- freestanding (010)-oriented ZrO2 thin film 2 cation layers thick, cut from the ferroelectric orthorhombic Pca2_1 phase, polar c axis, 2 O replaced with F (2 F per O) on each face of a 27 Å² surface cell: HSE06 on r2SCAN+rVV10 geometries (remark: not checked against measurements; the film left that phase as it relaxed, and what it became depends on the search; the k-mesh can miss a band edge) energy from the valence band maximum to the vacuum level (average of both surfaces) 8.74 eV, electron affinity averaged over both surfaces 2.87 eV, computed energy gap (counting any surface states) 5.87 eV
- unsupported (100) nanosheet comprising 6 cationic layers of antipolar Pbca-Hf0.5Zr0.5O2, orientation referred to a 10.0 Å × 5.2 Å × 5.1 Å cell, cation planes alternately Hf and Zr, 2 surface O replaced 1:1 with NH per 27 Å² on each face: r2SCAN+rVV10 (remark: the same calculation in HSE06 missed its lab check; sensitive to the arrangement of H; the k-mesh can miss a band edge) ionization energy (IE) from the bulk VBM to the mean vacuum level of the two faces 6.30 eV
- substrate-free brookite-type TiO2 film ((010) orientation, 4 cation layers), 9.2 x 5.4 x 5.1 Å reference cell for hkl, uncovered surfaces: HSE06 on r2SCAN+rVV10 geometries (remark: this method missed its lab check; the k-mesh can miss a band edge) ionization energy (IE) from the bulk VBM to the mean vacuum level of the two faces 8.07 eV
- freestanding (101)-oriented HfO2 thin film 8 cation layers thick, cut from the ferroelectric orthorhombic Pca2_1 phase, polarization along c, 2 F⁻ adsorbed on the positive surface and 2 O replaced by F on the negative surface per 36 Å² cell: one-shot HSE06 on r2SCAN+rVV10 orbitals and geometries (remark: this method missed its lab check; it may have no barrier to the lower form; only metastable; the k-mesh can miss a band edge) E_vac − E_VBM(bulk) at the positive polar surface 8.14 eV, ionization energy from the bulk VBM at the negative polar surface 7.68 eV
- a free-standing (0001) film of 4 cation layers cut from layered hexagonal (P63/mmc) AlN, indexed on a 3.3 × 3.3 × 4.1 Å cell, bare: r2SCAN+rVV10 (remark: the same calculation in HSE06 missed its lab check; the k-mesh can miss a band edge) ionization energy (IE) from the bulk VBM to the mean vacuum level of the two faces 5.01 eV
- freestanding (001)-oriented ZrO2 thin film 6 cation layers thick, cut from the ferroelectric orthorhombic Pca2_1 phase, polar c axis, 1×2 cell, 2 OH⁻ on the P+ face, 2 H⁺ on the P− face and 1 Si_Zr per 53 Å², Si in the P− surface cation layer: r2SCAN+rVV10 (remark: not checked against measurements; sensitive to the arrangement of H; the k-mesh can miss a band edge) ionization energy at the positive polar face 6.77 eV, ionization potential (IP) of the negative polar face 6.82 eV, EA of the positively polarized surface 2.66 eV, electron affinity of the negative polar surface 2.71 eV, computed energy gap (counting any surface states) 4.11 eV